Calculated properties

rev-vdW-DF2//r2SCAN+rVV10 predicts that the reaction Hf* + 4 F* + 2 pyridine(g) → Hf vacancy + HfF4(py)2(g) (py = pyridine) at a top Hf atom (originally bonded to 6 F) on a-HfF₄ (1.39 nm² surface cell) (remark: not checked against measurements; one site of one small amorphous model) has an overall reaction energy per atom removed of 0.22 eV.